Calculated properties

| crystal | space group | case | theory | result |
|---|---|---|---|---|
| indium tin oxide (In$_{4}$Sn$_{3}$O$_{12}$) | P1 | - | r2SCAN meta-GGA | nearest neighbours (Sn–O) 2.02 Å; nearest neighbours (In–O) 2.10 Å |
| MnBaP$_{2}$O$_{7}$ | P2$_{1}$/c | (010) slab, terminated by P over O, from the bulk band edges | HSE06 hybrid DFT | electron affinity 0.81 eV |
| Ag$_{2}$GeS$_{3}$ | Cmc2$_{1}$ | substitutional fluorine impurity at the sulfur site, 8b lattice site, (x, y, z) = (0.16, 0.2, 0.39), growth limit where this defect forms most easily | r²SCAN with HSE06 band edges | formation energy with Fermi level in mid gap 0.69 eV |
| MoTe2 | P-6m2 | Re on Mo's site, site 2h at 1/3 2/3 0.32, in the growth that favours it most | r²SCAN+rVV10 with HSE06 band edges | formation energy with Fermi level at valence band top (charge +1) 0.24 eV; formation energy with Fermi level at valence band top (charge 0) 1.08 eV; formation energy with Fermi level at valence band top (charge -1) 2.31 eV |